4H-SiC [P63mc], Co on Si's site, 4H polytype, charge -1, spin 2, on the hexagonal site of Si, about Cs symmetry, nucleus: Si with 4 C at 1.85 to 1.90 Å, 3.07 Å from the atom with the most spin, mean of 3 alike by r2SCAN on HSE06 geometries (remark: the ground state is unsure; the isotropic part lacks core polarization) → ²⁹Si isotropic hyperfine coupling constant -5.63 MHz, anisotropic HF interaction constant b for ²⁹Si (defined by A∥ = a + 2b) -0.79 MHz